{"compound": "cristobalite-like GeSe2", "space_group": "I-42d", "system": "Mn on Ge's site", "method": "DD-RSH-CAM", "nearest-neighbor Mn-Se distance (charge state +1) [angstrom]": 2.53, "off-center displacement of Mn (charge state +1) [angstrom]": 0.07, "nearest-neighbor Mn-Se distance (charge state 0) [angstrom]": 2.51, "off-center displacement of Mn (charge state 0) [angstrom]": 0.28, "nearest-neighbor Mn-Se distance (charge state -1) [angstrom]": 2.51, "off-center displacement of Mn (charge state -1) [angstrom]": 0.02}